Simulation summary

crystal & method & remark & result \\
\hline
crystalline Ti3ZrC4 on amorphous HfO2 with 2 O/nm² between them & r2SCAN & a learned potential made the glass; this method failed its lab check & effective work function 3.536 eV \\
LuTa on amorphous SiO2 & r2SCAN & a learned potential made the glass & effective work function 3.347 eV; work function of the parted electrode 2.941 eV; unrelaxed work of separation 2.916 J/m² \\
Hf3Nb on amorphous ZrO2 & r2SCAN & a learned potential made the glass; this method failed a lab check: effective work function on HfO₂ & effective work function 3.692 eV \\
Cr3Lu on amorphous HfO2 & r2SCAN & a learned potential made the glass; this method failed a lab check: effective work function on HfO₂ & effective work function 3.407 eV \\
crystalline ScZrC2 deposited on a-HfO2, with 2 O/nm² at the interface & r2SCAN & a learned potential made the glass; this method failed its lab check & effective work function 3.412 eV \\
crystalline TiAlN2 deposited on a-HfO2, with 2 O/nm² at the interface & r2SCAN & a learned potential made the glass; this method failed its lab check & effective work function 3.952 eV \\
crystalline Ta3ScC4 deposited on a-Al2O3, with 2 O/nm² at the interface & r2SCAN & a learned potential made the glass; this method failed its lab check & effective work function 5.380 eV \\
largely disordered Pb3Ti deposited on a-Al2O3, with 2 O/nm² at the interface & r2SCAN & a learned potential made the glass; this method failed its lab check & effective work function 3.911 eV \\
crystalline Mo3NbC4 deposited on a-ZrO2, with 7 O/nm² at the interface & r2SCAN & a learned potential made the glass; this method failed its lab check & effective work function 4.539 eV \\
largely disordered Mo3Y deposited on a-HfO2, with 7 O/nm² at the interface & r2SCAN & a learned potential made the glass; this method failed its lab check & effective work function 3.554 eV \\
crystalline Mo3TaC4 on amorphous HfO2 with 2 O/nm² between them & r2SCAN & a learned potential made the glass; this method failed its lab check & effective work function 4.136 eV \\
Bi3W on amorphous SiO2 & r2SCAN & a learned potential made the glass & effective work function 4.077 eV; work function of the parted electrode 4.041 eV; unrelaxed work of separation 0.087 J/m² \\
Al3Ni deposited on a-Al2O3 & r2SCAN & a learned potential made the glass; this method failed a lab check: effective work function on HfO₂ & effective work function 3.675 eV \\
MoPt deposited on a-ZrO2 & r2SCAN & a learned potential made the glass; this method failed a lab check: effective work function on HfO₂ & effective work function 4.484 eV \\
Ni3Co deposited on a-HfSiO4 & r2SCAN & a learned potential made the glass; this method failed a lab check: effective work function on HfO₂ & effective work function 4.508 eV \\
Al3La on amorphous Al2O3 & r2SCAN & a learned potential made the glass; this method failed a lab check: effective work function on HfO₂ & effective work function 3.416 eV \\
ZrSi deposited on a-HfO2 & r2SCAN & a learned potential made the glass; this method failed a lab check: effective work function on HfO₂ & effective work function 3.682 eV \\
Sn3Ru on amorphous ZrO2 & r2SCAN & a learned potential made the glass; this method failed a lab check: effective work function on HfO₂ & effective work function 4.266 eV \\
largely disordered SrZr on amorphous Al2O3 with 2 O/nm² between them & r2SCAN & a learned potential made the glass; this method failed its lab check & effective work function 3.295 eV \\
Ta3Lu deposited on a-HfO2 & r2SCAN & a learned potential made the glass; this method failed a lab check: effective work function on HfO₂ & effective work function 3.429 eV \\
Au on amorphous HfSiO4 & r2SCAN & a learned potential made the glass; this method failed a lab check: effective work function on HfO₂ & effective work function 5.003 eV \\
crystalline Nb3ZrN4 deposited on a-HfO2 & r2SCAN & a learned potential made the glass; this method failed its lab check & effective work function 3.489 eV \\
Re3Nb on amorphous HfSiO4 & r2SCAN & a learned potential made the glass; this method failed a lab check: effective work function on HfO₂ & effective work function 3.987 eV \\
TaSi deposited on a-ZrO2 & r2SCAN & a learned potential made the glass; this method failed a lab check: effective work function on HfO₂ & effective work function 4.058 eV \\
La3Cd deposited on a-HfO2 & r2SCAN & a learned potential made the glass; this method failed a lab check: effective work function on HfO₂ & effective work function 3.254 eV \\
Be deposited on a-SiO2 & r2SCAN & a learned potential made the glass & effective work function 3.776 eV; work function of the parted electrode 4.363 eV \\
crystalline HfNbN2 deposited on a-HfSiO4, with 2 O/nm² at the interface & r2SCAN & a learned potential made the glass; this method failed its lab check & effective work function 4.329 eV \\
crystalline Nb3VN4 deposited on a-HfO2, with 7 O/nm² at the interface & r2SCAN & a learned potential made the glass; this method failed its lab check & effective work function 5.179 eV \\
crystalline IrW deposited on a-HfSiO4, with 2 O/nm² at the interface & r2SCAN & a learned potential made the glass; this method failed its lab check & effective work function 4.884 eV \\
crystalline Hf3MoN4 deposited on a-ZrO2, with 7 O/nm² at the interface & r2SCAN & a learned potential made the glass; this method failed its lab check & effective work function 4.589 eV \\
crystalline NbZrC2 on amorphous Al2O3 with 4.5 O/nm² between them & r2SCAN & a learned potential made the glass; this method failed its lab check & effective work function 3.768 eV \\
crystalline Hf3ZrC4 on amorphous ZrO2 & r2SCAN & a learned potential made the glass; this method failed its lab check & effective work function 4.551 eV \\